Crystal, Symmetry, System, Functional, Result
BaRhBiO6, P-31c, -, PBEsol+DMFT, highest long-lived on-site d-electron moment in the paramagnetic (PM) phase 1.268 μ_B; largest instantaneous d-shell magnetic moment 1.829 μ_B
HgS4Zn3, "P3m1, No. 156", (0001)-plane biaxial strain: +1%, HSE06, calculated Eg 1.90 eV